Within DFT (PBE), Tm3FeB5C2 [Cmcm] is found to have a formation enthalpy of -0.42 eV per atom.
Within PW91, Zn6S3SeTe2 [P3m1] (remark: doubtful: it includes the strain energy of another functional's geometry) is found to have a formation enthalpy of -0.63 eV per atom.
monoclinic KBiZrTiO6 [Cm] was studied in r2SCAN meta-GGA, where its formation enthalpy equals -2.69 eV per atom.
Within PW91, Pt<sub>4</sub>GeSi<sub>3</sub> [#6] is found to have a formation enthalpy of -0.56 eV per atom.
GeZr<sub>3</sub>O<sub>8</sub> [#166] was studied in r2SCAN meta-GGA (remark: doubtful: it includes the strain energy of another functional's geometry), where its formation enthalpy equals -3.06 eV per atom.
GeC [#44] was studied in DFT-LDA (remark: doubtful: it includes the strain energy of another functional's geometry), where its formation enthalpy equals 0.80 eV per atom.
tetragonal RbLi2SrSe4 [I4mm] was studied in PET-OMat-S (machine-learned potential), where its formation enthalpy equals -1.19 eV per atom.
Within PBE+D3(BJ), In<sub>2</sub>AlAs<sub>3</sub> [#156] is found to have a formation enthalpy of -0.24 eV per atom.
Within r2SCAN meta-GGA, YNb [#166] is found to have a formation enthalpy of 0.52 eV per atom.
Within DFT (PBEsol), Ti<sub>4</sub>VN<sub>5</sub> [#71] is found to have a formation enthalpy of -1.80 eV per atom.
Within DFT-LDA, In<sub>2</sub>Ga<sub>3</sub>AlSb<sub>6</sub> [#156] is found to have a formation enthalpy of -0.10 eV per atom.
Within DFT (PBE), GaSn [P63/mmc] is found to have a formation enthalpy of 0.07 eV per atom.